We ran PET-OMat-S (machine-learned potential) on Mo3In [Pm-3n] and found that its bulk modulus is 201 GPa.

We ran MACE-MPA-0 (machine-learned potential) on AuGaTe2 [I-42d, No. 122] (uniaxial strain ∥ [110]: +3.6%) and found that its strain energy is 5.001 meV/atom and its σ_uniaxial (tensile > 0) is 1.426 GPa.

When PtCo3 [Pm-3m, No. 221] is calculated with r²SCAN (remark: without LO-TO splitting), the maximum zone-center phonon frequency (no LO-TO splitting) is 224 cm⁻¹.

When Nb2MoO8 [P1, No. 1] (biaxially strained by +2.4% in the (001) plane, cell otherwise fixed) is calculated with r²SCAN, the calculated min. direct gap is 2.920 eV.

We ran MACE-MPA-0 (machine-learned potential) on Zr2CoSi2 [Immm] and found that its bulk modulus is 152 GPa.

We ran AM05 on ordered In2S0.5Se0.5 [C2/m, No. 12] (+2% isotropic strain within the (001) plane) and found that its calculated band gap E_g is 0.00 eV.

When AgHg2LuSe2S2 [Cm, No. 8] is calculated with GGA-PBEsol (remark: without LO-TO splitting), the maximum zone-center phonon frequency (no LO-TO splitting) is 293 cm⁻¹.

We ran HSE12s on ZrNiAs [P63/mmc, No. 194] and found that its calculated band gap E_g is 0.00 eV.

We ran HSEsol on 2H-CuAlO2 [P63/mmc, No. 194] (+1.6% isotropic strain within the (10-10) plane) and found that its calculated min. direct gap is 3.862 eV, its strain energy is 7.778 meV/atom and its mean in-plane normal stress in the tension-positive convention is 7.757 GPa.

We ran PET-OMat-S (machine-learned potential) on Ag2CuSbS4 [I-42m, No. 121] (remark: without LO-TO splitting) and found that its maximum zone-center phonon frequency (no LO-TO splitting) is 299 cm⁻¹.

We ran PET-OMAD-S (machine-learned potential) on MgPb3Sn2Te6 [C2/m, No. 12] and found that its min. optical phonon freq. at Γ (imag. as negative) is 28.24 cm⁻¹.

We ran r²SCAN on Fe3PdO [Pm-3m, No. 221] (remark: without LO-TO splitting) and found that its maximum zone-center phonon frequency (no LO-TO splitting) is 578 cm⁻¹.

When monoclinic NiP2 [C2/c] is calculated with GGA-PBEsol (remark: without LO-TO splitting), the maximum zone-center phonon frequency (no LO-TO splitting) is 461 cm⁻¹.

When Ir2SnGeTe8 [P-1, No. 2] is calculated with HSE, the ΔH_f is -0.25 eV atom⁻¹.

We ran GGA-PBEsol on CuTaN2 [I41/amd] and found that its calculated min. direct gap is 0.869 eV.

When CsRbTl2Hg2S4 [P2, No. 3] is calculated with r²SCAN+D4, the calculated band gap E_g is 1.80 eV.

When BaRhGe3 [I4mm, No. 107] is calculated with r²SCAN, the ΔH_f is -0.59 eV atom⁻¹.

We ran GGA-PBEsol on CaBePH [P3m1, No. 156] and found that its harmonic average of the effective mass of holes over crystal directions is 0.354 m_e, its shear modulus (VRH average) is 62.66 GPa, its VRH-averaged elastic modulus E is 147.0 GPa, its elastic stiffness coefficient c11 is 193.9 GPa and its elastic stiffness coefficient c12 is 45.24 GPa.

When Pb2CaSbBr2Cl [P4/mmm, No. 123] is calculated with PET-OMAD-S (machine-learned potential), the atomic volume is 32.8 Å³ per atom.

We ran r²SCAN on RbNaMgCl4 [I4mm, No. 107] and found that its atomic volume is 26.8 Å³ per atom.

When Ru2RhCo [P2/m] (on the lattice of Ru2RhPt) is calculated with optB86b-vdW, the density of states within about 0.2 eV of the Fermi energy is 1.454 states/eV per atom, the average band velocity magnitude at E_F is 3.746 10⁵ m/s, the spin polarization near the Fermi level is 1.31 % and the highest spin moment of any atom is 0.968 μ_B.

When Ga4AlSb3As2 [Imm2, No. 44] is calculated with AM05, the ΔH_f is -0.18 eV atom⁻¹.

When tetragonal BaO2 [I4/mmm] (+1.5% shear strain between [001] and [110]) is calculated with HSE, the calculated min. direct gap is 3.798 eV, the strain energy is 0.333 meV/atom and the stress in shear is 0.502 GPa.

When ZnBAlS4 [I-4, No. 82] is calculated with r²SCAN, the electron effective mass m* is 0.51 m_e.

When Be4SO3 [Amm2, No. 38] is calculated with GGA-PBEsol, the bulk modulus is 152 GPa.

We ran RPA@r²SCAN on Sr3BaS4 [Pm-3m] and found that its ΔH_f is -2.51 eV atom⁻¹.

When H4NF-III (shear strain of +3% between the [110] and [001] directions) is calculated with HSE, the calculated min. direct gap is 8.566 eV, the strain energy is 0.214 meV/atom and the stress in shear is 0.393 GPa.

When NaLi2S9 [Imm2] is calculated with GGA-PBEsol, the atomic volume is 19.8 Å³ per atom.

When RbBrCl2 [R-3m, No. 166] is calculated with LDA, the harmonic average of the effective mass of holes over crystal directions is 1.434 m_e, the shear modulus (VRH average) is 9.10 GPa, the VRH-averaged elastic modulus E is 23.98 GPa, the elastic stiffness coefficient c11 is 38.09 GPa and the elastic stiffness coefficient c12 is 17.43 GPa.

We ran GGA-PBEsol on CSi9 [R3m, No. 160] and found that its Debye temperature from elastic constants is 616.3 K.

We ran GGA-PBEsol on W8NbMo [P-1, No. 2] and found that its atomic volume is 15.8 Å³ per atom.

We ran r²SCAN+SOC on AcGaF6 [R-3m, No. 166] (under 12 GPa pressure) and found that its atomic volume is 11.7 Å³ per atom.